Calculated properties

Formula, Space group, Case, Method, Remark, Result
Rb2MnSnSe2S2, P-421m, -, HSE, -, theoretical Eg 2.8 eV
Cu2C3Se2, P-3m1, (0001) facet, r²SCAN, -, surface energy 0.1 J/m2
sodium niobium oxide (NaNbO2), P63/mmc, (0001) facet, r²SCAN, -, ionisation energy 2.7 eV
Re4CN, P-6m2, -, r²SCAN, -, formation energy -0.1 eV per atom
ZnIn4Al2SiP8, P2, (120) surface, r2SCAN+rVV10, -, surface energy 1.0 J/m2
zirconium tin oxide (Zr7SnO16), P1, -, HSE, -, theoretical Eg 5.0 eV
LiSrAs, P-6m2, -, HSE, -, theoretical Eg^dir 1.50 eV; theoretical fundamental gap including spin–orbit effects 1.12 eV
calcium lead telluride (CaPbTe2), I41/amd, -, r2SCAN+rVV10, -, V/N 33 Å³ per atom
tantalum vanadium carbide (Ta2VC3), P-3m1, -, r²SCAN, -, G 222 GPa; tensile modulus 533 GPa
ilmenite-type TiSnO3, R-3, interstitial H (H(i)), the study of a defect in HSE06 (with r2SCAN+rVV10's lattice and size correction), -, "acceptor transition level of the defect above the valence band maximum (HSE06) 1.65 eV; deepest defect energy level above the VBM or below the CBM, whichever is closer (DFT-HSE06) 0.71 eV; interstitial H donor level below the CBM (HSE06) 0.71 eV; E_f(H_i⁺, EF = E_VBM) from HSE06 referenced to H2(g) 0.11 eV"
Ba4Be3SiO6N2, Pmna, -, r2SCAN+rVV10, -, G 39 GPa; tensile modulus 105 GPa
intermetallic SrCaPd, Pnma, (001) facet, r²SCAN, -, electron work function 2.5 eV
neodymium cadmium telluride (Nd5CdTe4), I4/m, -, r2SCAN+rVV10, -, V/N 32 Å³ per atom
NiRhBi4, P2/m, "(110) surface, sites: 1", "RPA, on RPBE's structures", -, ΔE_ads of OOH at the RPA level 3.74 eV
Ba2Sr2NiFeMo2O12, Pmmm, -, r²SCAN, -, G 76 GPa; tensile modulus 195 GPa
vanadium arsenide (VAs2), I4/mcm, -, r²SCAN, -, bulk modulus B 109 GPa
manganese gallium sulfide (Mn2Ga2S5), P-3m1, -, r²SCAN, -, largest site-resolved magnetic moment 4.27 μB; volume magnetization μ0M 0.00 T; energy by which FM order is favored over the best competing order -57 meV per magnetic atom
Rb5NaAl3O3(BO3)3, P1, -, "a learned potential, on slabs that it relaxed and DFT didn't", -, "mean surface energy γ of the equilibrium morphology (slabs relaxed by ML force field, not by DFT) 0.55 J/m2; surface area share of the dominant form in the equilibrium morphology (slabs relaxed by ML potential, not DFT) 44 %; Wulff shape flatness (MLIP-relaxed slabs, no DFT relaxation) 1.71; elongation of the equilibrium crystal shape from slabs relaxed with a machine-learned potential rather than DFT 1.65; ECS sphericity from MLFF-relaxed slabs without DFT relaxation 0.82"
GeSi3C4, Pmn21, -, r²SCAN, -, r2SCAN-calculated ε_inf 6.86
intermetallic Ca6MgRh2, Immm, -, r2SCAN+rVV10, the magnetic order is undecided, largest site-resolved magnetic moment 0.09 μB; volume magnetization μ0M 0.02 T; Fermi-level spin polarization magnitude 8 %
intermetallic Mg3Zr2Bi3, P63/mcm, -, r2SCAN+rVV10, -, density ρ 7.26 g/cc; formation energy ΔEcp relative to the most competing phases 207 meV atom⁻¹; cohesion energy 3.34 eV per atom; electronic density of states at the Fermi level N(EF) 0.72 per eV per atom
calcium magnesium selenide (CaMgSe2), R-3m, -, HSE, -, theoretical Eg^dir 3.61 eV; theoretical fundamental gap including spin–orbit effects 3.25 eV
Hg3Cd2Be5Te10, C2, -, r²SCAN, -, r2SCAN-calculated ε_inf 8.55
ZrNi5, P63mc, -, r²SCAN, -, V/N 12 Å³ per atom
intermetallic Fe2Ga, I4/mmm, -, r²SCAN, -, density ρ 8.09 g/cc; formation energy ΔEcp relative to the most competing phases 21 meV atom⁻¹; cohesion energy 4.16 eV per atom; electronic density of states at the Fermi level N(EF) 0.30 per eV per atom
Ca16Hf15TeO48, P1, -, r²SCAN, -, formation energy -3.5 eV per atom
ScWCN, P63mc, -, r²SCAN, -, net magnetization 0.0 μ_B/atom
titanium manganese arsenide (TiMnAs), Pnma, -, r²SCAN, -, G 83 GPa; tensile modulus 200 GPa
calcium magnesium fluoride (CaMg2F6), P-31m, -, r²SCAN, -, G 40 GPa; tensile modulus 103 GPa
lanthanum aluminum oxide (La3AlO6), Pnma, (111) facet, r²SCAN, perhaps lowered by a distortion, surface energy 0.9 J/m2
SnGeSi2, I-42d, -, DD-r2SCANH with spin-orbit coupling, -, offset of the lowest direct gap above the band gap computed with DD-r²SCANH 0.16 eV
palladium aluminum germanide (Pd3Al4Ge), R3m, (10-14) facet, r²SCAN, -, surface energy 1.2 J/m2